compound, space group, method, remark, result, observed
cesium hexafluoroantimonate, P6₃22, DFT (r2SCAN), -, E_form -2.77 eV atom⁻¹, -
NpRb₃O₅, P4/mmm, DFT (r2SCAN), -, computed E_g^dir 1.44 eV, -
nickel manganite, Imma, PBE+U, -, crystal density 4.97 g/cm^3, -
TaPtNaTe₃, P2₁/m, DFT (r2SCAN), -, crystal density 8.28 g/cm^3; signed distance to the hull of all other phases (positive above) 69 meV per atom; cohesion energy 4.17 eV atom⁻¹; DOS at E_F 0.07 per eV per atom, -
potassium hexafluorocobaltate(III), P2₁/c, r2SCAN+U, -, crystal density 2.97 g/cm^3; signed distance to the hull of all other phases (positive above) -10 meV per atom, "K3CoF6 (cubic, Fm-3m): density 3.11 g/cm³"
Ni₃Ca₂Ge₂Si₂, Cmcm, DFT (r2SCAN), -, cell volume per atom 16.5 Å³ per atom, -
Cd₅Pt₃Pr, Amm2, DFT (r2SCAN), 4f moments left out, magnetization M 0.00 μ_B/atom, -
CuCsF₅, Immm, DFT (r2SCAN), -, magnetization M 0.00 μ_B/atom, -
CoInCm₂O₆, P2₁/c, DFT (r2SCAN), -, crystal density 10.46 g/cm^3; signed distance to the hull of all other phases (positive above) 26 meV per atom; cohesion energy 5.70 eV atom⁻¹, -
ZrCuRb₃S₄, P2/c, DFT (r2SCAN), -, computed band gap 1.75 eV, -
BeLiCl₃, C222₁, r2SCAN0, -, E_form -1.85 eV atom⁻¹, -
Ba₂OI₂, Ibam, DFT-PBE, -, crystal density 4.86 g/cm^3; signed distance to the hull of all other phases (positive above) -69 meV per atom; cohesion energy 4.13 eV atom⁻¹, -